Calculated properties

Task: estimate the HSE06-D3(BJ)//r2SCAN+rVV10 result for the ligand transfer F* + AlCl(CH3)2 → CH3* + AlFCl(CH3), which hands CH3 to a top Al atom (originally bonded to 2 O and 2 F; already with 2 CH3 in place of as many F) on fluorinated α-Al2O3(0001), with 10.2 F per nm² (1.37 nm² cell) (remark: not checked against measurements; other bonds change too; the product has a lower form; the starting surface has a lower form).
Answer: overall reaction energy, separated reactants to separated products 3.25 eV and reaction energy of the product desorption step 2.45 eV

Task: estimate the r2SCAN + Landauer transport result for the D022 Al3Ti(112) / 7 atomic planes of N-terminated rock-salt TiN(111) / D022 Al3Ti(112) junction (bottom-up layer order, 3:10:3 surface meshes in the common cell, largest strain 2.9%, in-plane misorientation of close-packed rows 28° between layers 1 and 2 and 28° between layers 2 and 3, crystal axes of the two leads aligned) (remark: this method missed its lab check on sharp joins of pure metals; an idealized interface; it has moments that may be an artifact; a lower structure may exist).
Answer: specific resistance 6.63 fΩ m², R̄ 77.4 % and Landauer–Büttiker conductance per unit area 0.1168 ×10¹⁵ S/m²

Q: What does DD-PBE0 on r2SCAN+rVV10 geometries give for SrZrO3 (perovskite, 8 f.u. cell, 2 Sn in place of Zr) (single SQS, zero stress, space group P21/m) (remark: not checked against measurements)?
A: The calculated band gap E_g is 5.81 eV.

Task: estimate the r2SCAN+rVV10 result for methyl alcohol adsorbed on an uncovered nickel (100) surface (not dissociated, surface concentration 1.04E14 cm-2).
Answer: shortest interfacial O-Ni bond, adsorbate O to substrate Ni 2.12 angstrom, maximum adsorption-induced C–O bond length change 0.034 angstrom, maximum adsorption-induced O–H bond length change 0.013 angstrom and maximum adsorption-induced C–H bond length change -0.006 angstrom

Q: What does PBEsol on r2SCAN geometries give for vacancy-mediated migration of magnesium in Nb2N (#162) (Nb sublattice, paired with V_Nb, rich limits at the elemental references or the onset of spontaneous vacancy formation, other compounds not considered) (remark: the same calculation in r2SCAN missed its lab check; diffusion in real samples may be far faster)?
A: The Q with thermal equilibrium vacancies (Nb-rich limit) is 6.43 eV and the Q with thermal equilibrium vacancies (N-rich limit) is 4.82 eV.

Q: What does r2SCAN+rVV10 give for the reaction SiH2Cl2(g) → SiH2Cl* + Cl* (dissociative adsorption; SiH2Cl goes to the In adatom and Cl to the In rest atom) at an adatom and the nearest rest atom (bare In and bare In) on clean InN(0001) surface with indium adatoms in a (2×2) arrangement (periodic surface cell, 1.30 nm²) (remark: not checked against measurements; its electronic state is in doubt; the path was followed in a higher electronic state)?
A: The reaction energy from separated reactants to product is -1.84 eV.

Task: estimate the DFT-r2SCAN result for Ir on Si's site at the perfect 60° dislocation in Si (#227) (Burgers vector 1/2⟨110⟩, line along ⟨110⟩, glide plane (111), core structure: glide set, with a 5/7 ring and its core atoms paired along the line, one defect per 15.4 Å of line).
Answer: Ir nearest-neighbour distance at the dislocation core (q = -1) 2.29 angstrom, q_Löwdin(Ir) at the dislocation core, defect charge q = -1 0.17 e, distance r from the core center, most stable site, charge state -1 3.6 angstrom and excess Voronoi volume of its most stable site in the clean dislocation core, for charge state -1 -5.9 %

Task: estimate the RPBE on r2SCAN geometries result for substitutional nickel (NiOs) in Os (#194) (remark: not checked against measurements).
Answer: dissolution energy of Ni, referenced to bulk Ni 0.62 eV

Q: What does rev-vdW-DF2 give for the reaction SiCH3* → CH3* + Si* on Sc/Si-terminated ScSi(010) (axes c < a < b) (remark: this method missed its lab check)?
A: The activation barrier relative to the adsorbed reactant is 0.58 eV.

Task: estimate the r2SCAN ΔSCF on r2SCAN+rVV10 geometries result for a C atom (in C3H9Si; bonded to 3 H and Si, and to Ta of the surface; one of 2 alike) of the adsorbed product of the step SiHMe3 → SiMe3* + H* on clean Ta(110) (surface coverage 0.81 nm⁻²) (remark: not checked against measurements; the product may have lower forms).
Answer: core-level C 1s binding-energy shift (relative to C bonded to 3 H and Si in gaseous SiHMe3, after adding the adsorbate-free surface's work function) -1.14 eV, initial-state part of the C 1s shift (relative to C bonded to 3 H and Si in gaseous SiHMe3, after adding the adsorbate-free surface's work function) 1.84 eV and final-state (screening) part of the C 1s shift (relative to C bonded to 3 H and Si in gaseous SiHMe3, after adding the adsorbate-free surface's work function) -2.98 eV

Q: What does LAK on r2SCAN geometries give for anatase TiO2 (I41/amd) doped with Sb on 1.56% of the Ti sites (4.6×10²⁰ cm⁻³) (periodically repeated neutral dopants, lattice constants fixed at the undoped r2SCAN values, no SOC) (remark: not checked against measurements)?
A: The Fermi level referenced to the CBM in the charged, jellium-compensated undoped cell with as many conduction electrons is 0.206 eV.

Task: estimate the ωB97X-D3(BJ) result for the gas-phase ligand exchange Ni(Me-amd)2 + BH3 → NiH(Me-amd) + BH2N(C(CH3)(NCH3))(CH3) (Me-amd: N,N'-dimethylacetamidinate).
Answer: internuclear separation of the reacting Ni–N bond in the first reactant 1.92 angstrom, Ni-N Mayer BO (reacting bond, reactant 1) 1.21, Hirshfeld atomic charge on nickel in reactant 1 0.18 e, separation between the B and H atoms of the second reactant's reacting bond 1.20 angstrom, second-reactant Mayer bond order for the B–H bond that undergoes reaction 0.98 and Hirshfeld charge on B in the second reactant 0.18 e

Q: What does r2SCAN+rVV10 give for the band of the rock of CH3 bonded to Si (mixed with the rock of CH3 bonded to Mo and Si; the higher in wavenumber of 2 such; one mode per cell) at the reacting site after the step SiMe3(NMe2) → SiMe3* + NMe2* on clean Mo(110) (supercell cross-section 1.1 nm²) (remark: not checked against measurements; the product may have lower forms)?
A: The infrared band strength per cell for out-of-plane polarisation is 0.1 km/mol.

Task: estimate the PBEsol on HSE06 geometries result for Be on B's site next to a vacancy of N in h-BN (P63/mmc) (at the measured lattice, charge +1, spin 1/2, about Cs symmetry, nucleus: B with 2 N at 1.38 Å, with the most spin, mean of 2 alike) (remark: this charge is never the stable one).
Answer: isotropic ¹¹B hyperfine coupling constant 94.7 MHz, axial part b of the boron-11 hyperfine tensor (where A∥ = a + 2b) 17.4 MHz, ¹¹B quadrupolar coupling constant C_Q -4.26 MHz and net spin within the atom's Voronoi cell 0.349 electrons

Q: What does PBEsol ΔSCF on r2SCAN+rVV10 geometries give for a surface W atom (bonded to H and 10 W, and to Si of the adsorbate; level with the adsorbate-free surface's top heavy atom; one of 3 alike) beside intact adsorbed SiH4 on clean W(110) (surface coverage 0.88 nm⁻²) (remark: its lab check passed, but had no case like this; partly dissociated, with a bond stretched by over 18%; at best metastable, as a reacted form is lower)?
A: The BE(W 4f7/2) relative to the Fermi edge with single-line experimental calibration is 31.10 eV and the XPS chemical shift of W 4f7/2 from the substrate component is -0.29 eV.

Q: What does transition-state theory with Eckart tunneling on CCSD(T)//ωB97X-D3(BJ) give for the gas-phase protolysis Ta(CH3)Cl4 + HCl → TaCl5 + CH4 (remark: the same calculation in ωB97M-V missed its lab check on rates; its basis overbinds saddles with such heavy atoms, so the barrier is probably too low)?
A: The log10 k_HPL at 100 °C (k in cm³/molecule/s) is -18.4, the log10 k_HPL at 200 °C (k in cm³/molecule/s) is -17.4, the log10 k_HPL at 300 °C (k in cm³/molecule/s) is -16.6 and the log10 k_HPL at 400 °C (k in cm³/molecule/s) is -16.1.